formula, space group, case, theory, remark, result, lab value
zinc metatitanate, "Cmc2_1, orthorhombic", -, WC, doubtful: it includes the strain energy of another functional's geometry, formation energy -2.4 eV/atom, ZnTiO3 (R-3): formation enthalpy = -309.1 kcal/mol (298 K)
VPd2Au, P4/mmm, -, PBEsol+DMFT, -, largest lasting moment of a d shell in the paramagnet 0.800 μB; largest instantaneous moment of a d shell 2.116 μB; mass enhancement of the quasiparticles 1.523, -
SnLi2GeSe3S, "Cm, monoclinic", -, r²SCAN, -, formation energy -0.8 eV/atom, -
Zr4AsO2S, "P-6m2, hexagonal", -, r²SCAN, -, formation energy -1.9 eV/atom, -
MoKCl6, "R-3, rhombohedral", -, GGA-PBEsol, -, bulk modulus 10 GPa, -
ZnLiAsO4, "I-4, tetragonal", -, GGA-PBEsol, -, formation energy -1.6 eV/atom, -
Ni4Mg2AsP3, "Amm2, orthorhombic", -, GGA-PBEsol, -, bulk modulus 135 GPa, -
YPt3Ge, P4mm, -, PET-MAD-S 1.6 (machine-learned potential), -, shear modulus (Hill average) 45.55 GPa; Young's modulus (Hill average) 121.4 GPa; elastic constant C11 188.3 GPa; elastic constant C12 96.20 GPa; elastic constant C13 84.06 GPa; elastic constant C33 181.4 GPa, -
Al4CuAg, "R-3m, rhombohedral", using the RuCuAl4 cell parameters, rMS-RPBEl, -, density of states within about 0.2 eV of the Fermi level 0.269 states/eV per atom, -
Ga2NbTi3N2, "P3m1, trigonal", -, r²SCAN, -, lattice constant a 3.010 Å; lattice constant c 13.43 Å; density 6.365 g/cm³; mean distance to the nearest neighbour 2.261 Å, -
ordered Ta0.5Nb2.5Co, "I4/mmm, tetragonal", -, MS-PBEl, -, density of states within about 0.2 eV of the Fermi level 1.052 states/eV per atom, -
Sn2Pb2SeSTe2, "Pm, monoclinic", -, PET-MAD-S 1.6 (machine-learned potential), -, lowest optical phonon at the zone centre (negative if imaginary) 34.51 cm⁻¹, -